{"formula": "tetragonal silver bismuth ditelluride (AgBiTe2)", "sg": "#123", "xc": "PBEsol", "enthalpy of formation [eV per atom]": -0.03}
{"formula": "monoclinic Ga2AlZn3Hf", "sg": "#12", "case": "C2/m ordered phase, 33% dissimilar pairs", "xc": "vdW-DF", "remark": "doubtful: it includes the strain energy of another functional's geometry", "enthalpy of formation [eV per atom]": -0.15}
{"formula": "rhombohedral ordered Ga0.75Al0.25As0.25Sb0.75", "sg": "#160", "xc": "OFR2", "remark": "doubtful: it includes the strain energy of another functional's geometry", "enthalpy of formation [eV per atom]": -0.22}
{"formula": "trigonal MoY2Ca3O9", "sg": "#164", "xc": "PBEsol", "enthalpy of formation [eV per atom]": -2.81}
{"formula": "rhombohedral ordered AlP0.4As0.2Sb0.4", "sg": "#160", "case": "R3m ordered phase, 21% dissimilar pairs", "xc": "PBEsol", "enthalpy of formation [eV per atom]": -0.29}
{"formula": "triclinic Si2SO3", "sg": "#1", "case": "P1 ordered phase, 42% dissimilar pairs", "xc": "PBEsol", "enthalpy of formation [eV per atom]": -2.26}
{"formula": "tetragonal Ga7P5As2", "sg": "#119", "xc": "r2SCAN", "enthalpy of formation [eV per atom]": -0.50}
{"formula": "orthorhombic Au2TlKI4", "sg": "#23", "xc": "LDA", "remark": "doubtful: it includes the strain energy of another functional's geometry", "enthalpy of formation [eV per atom]": -0.68}